Computed values

We ran HSE06 on MgLuY (space group I4mm, tetragonal) (on the lattice of MgLaY) and found that its theoretical band gap is 0.00 eV.